First-principles data

When a lanthanum dopant on a zirconium site complexed with a lanthanum dopant on a zirconium site in zirconium silicate (ZrSiO4) [I4_1/amd] (charge -1, spin 1/2, about Cs symmetry, nucleus: La with 8 O at 2.27 to 2.49 Å, part of the defect, 2.39 Å from the atom with the most spin) is calculated with HSE06 (remark: the isotropic part lacks core polarization), the A_iso(¹³⁹La) is -12.8 MHz and the ¹³⁹La dipolar hyperfine term A_dip (A∥ = A_iso + 2A_dip) is 36.6 MHz.
We ran HSE06 on Al on La's site next to a vacancy of O in hexagonal La2O3 [P-3m1] (charge -1, spin 1/2, on the O site with 4 La at a mean 2.39 Å, about Cs symmetry, nucleus: La with 7 O at 2.33 to 2.73 Å, 3.85 Å from the atom with the most spin, mean of 2 alike) (remark: hardly checked against measurements for such a metal; the orbital term is left out, and may be large; the isotropic part lacks core polarization) and found that its A_iso(¹³⁹La) is 15.9 MHz and its ¹³⁹La dipolar hyperfine term A_dip (A∥ = A_iso + 2A_dip) is -0.37 MHz.
When C on O's site next to La on Al's site in α-Al2O3 [R-3c] (charge +1, spin 1/2, about C1 symmetry, nucleus: La with 9 O at 2.16 to 2.99 Å and 1 C at 2.38 Å, part of the defect, 2.38 Å from the atom with the most spin) is calculated with PBEsol on HSE06 geometries (remark: this charge is never the stable one; the isotropic part lacks core polarization), the A_iso(¹³⁹La) is -19.1 MHz and the ¹³⁹La dipolar hyperfine term A_dip (A∥ = A_iso + 2A_dip) is 16.8 MHz.